We ran r²SCAN+rVV10 on a loss peak (mostly the O-H stretch of OH bonded to Si) in the infrared difference spectrum (after less before, reacting groups only, field normal to the surface, 20 cm-1 line width) of the step O-H* + HfCp(NMe2)3 → O-Hf(C5H5)(NMe2)2* + HNMe2 on α-cristobalite SiO2(101) with a single-silanol density of 4.9 nm⁻² (in-plane cell area of 1.6 nm²) (remark: such values missed their lab check in r2SCAN+rVV10; the product may have lower forms) and found that its harmonic frequency is 3773 cm-1.

We ran r²SCAN+rVV10 on a gain peak (mostly the Si-H stretch of SiH bonded to three Si; the lower in wavenumber of 2 such) in the infrared difference spectrum (after less before, reacting groups only, field normal to the surface, 20 cm-1 line width) of the step Si-H* + Hf(NEtMe)4 → Si-Hf(NEtMe)3* + HNEtMe on Si(111), with one H on each top Si atom (1.2 nm² cell) (remark: the product may have lower forms) and found that its harmonic frequency is 2118 cm-1.